Computed values

crystal, space group, system, method, remark, result
WTaN2, "Pmm2, #25", under +1% of biaxial strain in the (010) plane ({11-20} on the underlying hexagonal axes), DFT (PBEsol), -, "near-Fermi-level density of states (DOS, window half-width ≈ 0.4 eV) 0.405 states/eV per atom"
PdTeSe, "P3m1, #156", -, DFT-LDA, -, "near-Fermi-level density of states (DOS, window half-width ≈ 0.4 eV) 0.409 states/eV per atom"
GaCr3, "Pm-3n, #223", -, DFT (PBE), -, "near-Fermi-level density of states (DOS, window half-width ≈ 0.4 eV) 0.654 states/eV per atom"
WTaTe4, "P-6m2, #187", "neutral V_W center, 24-atom cell", rev-vdW-DF2, -, "near-Fermi-level density of states (DOS, window half-width ≈ 0.4 eV) 0.692 states/eV per atom"
Ti2TaHfGe4Si4, "C222, #21", -, DFT (PBE), -, "near-Fermi-level density of states (DOS, window half-width ≈ 0.4 eV) 0.281 states/eV per atom; arithmetic mean of the Voigt and Reuss shear moduli 101.2 GPa; Hill Young's modulus EH 241.7 GPa; ω_max(Γ) of the simulation cell 358.2 cm-1"
Si2CGe, Pmm2, "neutral Ge interstitial, 32-atom cell", rev-vdW-DF2, -, "near-Fermi-level density of states (DOS, window half-width ≈ 0.4 eV) 0.153 states/eV per atom"
MgCaLi4Si2, "R3m, #160", "neutral V_Mg center, 32-atom cell", r2SCAN meta-GGA, -, "near-Fermi-level density of states (DOS, window half-width ≈ 0.4 eV) 0.245 states/eV per atom"
MgSi, "P-1, #2", -, r2SCAN meta-GGA, -, "near-Fermi-level density of states (DOS, window half-width ≈ 0.4 eV) 0.252 states/eV per atom"
alpha-SnO, -, "H_O center, under -0.75% of biaxial strain in the (001) plane, 25% H", r2SCAN+D3(BJ)-ATM, -, "near-Fermi-level density of states (DOS, window half-width ≈ 0.4 eV) 0.298 states/eV per atom"
TaW2N3, P-6m2, "neutral W vacancy, 24-atom cell", TPSS, -, "near-Fermi-level density of states (DOS, window half-width ≈ 0.4 eV) 0.242 states/eV per atom"
Al2RhLi, "Fm-3m, #225", -, DFT (PBEsol), -, "near-Fermi-level density of states (DOS, window half-width ≈ 0.4 eV) 0.376 states/eV per atom"
NiFe2Ru, "P4/mmm, #123", -, DFT (PBEsol), "doubtful: the average over energy may be far from the value at the Fermi level itself, and can even change the other way", "near-Fermi-level density of states (DOS, window half-width ≈ 0.4 eV) 1.318 states/eV per atom; near-EF spin polarization -8.13 %"
NiCdO2, -, two-dimensional crystal, DFT (PBE), -, "near-Fermi-level density of states (DOS, window half-width ≈ 0.4 eV) 0.719 states/eV per atom; near-EF spin polarization -69.02 %; largest single-site spin moment (m_max) 1.195 μB"
KBi2, I41/amd, "Rb substituting for K, under +3.6% of biaxial strain in the (001) plane, 1 in 8", DFT (PBEsol), doubtful, "near-Fermi-level density of states (DOS, window half-width ≈ 0.4 eV) 0.475 states/eV per atom"
YSc3B8, P6/mmm, "C substituting for B (site 1 of 2), 1 in 16", DFT (PBEsol), -, "near-Fermi-level density of states (DOS, window half-width ≈ 0.4 eV) 0.293 states/eV per atom"
NbSi2, P3112, "Ta substituting for Nb, 1 in 9", r2SCAN meta-GGA, -, "near-Fermi-level density of states (DOS, window half-width ≈ 0.4 eV) 0.298 states/eV per atom"